{"compound": "Ac2NiO6V", "space_group": "R-3", "method": "r2SCAN+U", "density [g/cc]": 8.82, "decomposition energy (negative if stable) [meV atom⁻¹]": -8}
{"compound": "AgCl2", "space_group": "Pbca", "method": "DFT-PBE", "V/N [Å^3/atom]": 26.7}
{"compound": "FeLa2MoO6", "space_group": "P2_1/c", "method": "DFT-r2SCAN", "ΔHf [eV/atom]": -2.81}
{"compound": "Mg2MnNiO4", "space_group": "Cc", "method": "r2SCAN+U", "ΔHf [eV/atom]": -2.32}